Calculated properties

According to r2SCAN with half a core hole, an O atom (neighbours Ga at 1.88 Å (which has 4 O), Zn at 1.92 Å (4 O), Zn at 1.95 Å (4 O)) in amorphous In-Ga-Zn oxide (In:Ga:Zn = 1:2:1) (defect-free, quenched sample 4, 1 eV broadening, energy scale calibrated to ZnO's measured peak) (remark: such values missed their lab check; a learned potential made the glass) has an oxygen K-edge photoabsorption onset (defined by σ reaching 0.25 Mb) of 532.17 eV, a centroid energy of the O K-edge absorption spectrum between 528 and 548 eV of 539.09 eV, an O K-edge XANES peak energy (peak 1 of 2) of 534.6 eV and an energy of the 2nd of 2 maxima in the oxygen K-edge X-ray absorption spectrum of 539.6 eV.